cubic barium stannate was studied in r2SCAN for the defects, against the other code's G0W0 band edges, where its p-type pinning level above the G0W0 valence band edge equals 1.18 eV and its depth of the n-type pinning level below the G₀W₀ quasiparticle CBM equals -1.62 eV.
chalcopyrite magnesium germanium phosphide was studied in r2SCAN for the defects, against the other code's G0W0 band edges, where its p-type pinning level above the G0W0 valence band edge equals 0.77 eV and its depth of the n-type pinning level below the G₀W₀ quasiparticle CBM equals 0.01 eV.
Within r2SCAN for the defects, against the other code's G0W0 band edges, calcium oxide is found to have a p-type pinning level above the G0W0 valence band edge of 0.57 eV and a depth of the n-type pinning level below the G₀W₀ quasiparticle CBM of 0.20 eV.
scandium pyrogermanate in Fd-3m was studied in r2SCAN for the defects, against the other code's G0W0 band edges, where its p-type pinning level above the G0W0 valence band edge equals 2.02 eV and its depth of the n-type pinning level below the G₀W₀ quasiparticle CBM equals 2.03 eV.
Within r2SCAN for the defects, against the other code's G0W0 band edges, Ag<sub>2</sub>AlBO<sub>4</sub> in I-4 is found to have a p-type pinning level above the G0W0 valence band edge of 0.30 eV and a depth of the n-type pinning level below the G₀W₀ quasiparticle CBM of 0.74 eV.
wolframite-type indium niobate was studied in r2SCAN+rVV10 for the defects, against the other code's G0W0 band edges, where its p-type pinning level above the G0W0 valence band edge equals 2.12 eV.
Within r2SCAN for the defects, against the other code's G0W0 band edges, perovskite calcium stannate is found to have a p-type pinning level above the G0W0 valence band edge of 2.01 eV and a depth of the n-type pinning level below the G₀W₀ quasiparticle CBM of -0.26 eV.
Within r2SCAN+rVV10 for the defects, against the other code's G0W0 band edges, HZO in P2<sub>1</sub>/c is found to have a p-type pinning level above the G0W0 valence band edge of 1.42 eV.
Within r2SCAN for the defects, against the other code's G0W0 band edges, tantalum pentoxide in Pmmn is found to have a p-type pinning level above the G0W0 valence band edge of 1.54 eV and a depth of the n-type pinning level below the G₀W₀ quasiparticle CBM of 0.08 eV.
CdGaON in Pca2<sub>1</sub> was studied in r2SCAN+rVV10 for the defects, against the other code's G0W0 band edges, where its p-type pinning level above the G0W0 valence band edge equals 2.09 eV and its depth of the n-type pinning level below the G₀W₀ quasiparticle CBM equals -1.35 eV.